First-principles data

Q: What does r2SCAN give for intermetallic CaPd$_2$Zn$_3$ in Cmcm?
A: The imaginary part of the interband dielectric function at 3 eV is 7.3 and the imaginary part of the interband dielectric function at 5 eV is 5.2.

Task: estimate the r2SCAN+U result for VSi$_2$O$_6$ in C2/c.
Answer: band-gap shift per unit pressure -4.4 meV/GPa, calculated band gap volume deformation potential 0.54 eV, calculated direct-gap volume deformation potential a$_V$ 0.58 eV, fractional change in magnetic moment per fractional change in volume 0.40 and K 124 GPa

Task: estimate the r2SCAN result for intermetallic Nb$_2$CrRu in P4/mmm.
Answer: color coordinate L* 82, color coordinate a* 2, b* value 5 and chroma in the CIE L*a*b* colour space 5

Q: What does HSE06 give for CuC$_5$N$_2$H$_5$I in P-1?
A: The calculated smallest direct gap is 1.61 eV, the calculated band gap with SOC is 1.50 eV and the calculated spin-orbit-corrected direct band-gap energy is 1.50 eV.

Q: What does r2SCAN+rVV10 give for CeBr$_2$F in R3m?
A: The onset of opposite-spin states below the top of the valence band is 1.85 eV and the width of the fully spin-polarized energy window above the CBM is 0.87 eV.

Task: estimate the r2SCAN result for Fe2Ni8Ge in C2/m.
Answer: Ge 4p orbital occupancy per atom 3.3 and germanium 4p band centre (filled states only, Fermi level at zero) -4.90 eV

Task: estimate the r2SCAN+U result for FeCm$_3$O$_6$ in Cmc2$_1$.
Answer: average Fe Bader charge 1.72 e, average Bader charge of Cm 2.11 e and average O Bader charge -1.34 e

Task: estimate the r2SCAN+rVV10 result for CsCrP$_2$Se$_2$S$_5$ in C2.
Answer: volume per atom 26 Å^3/atom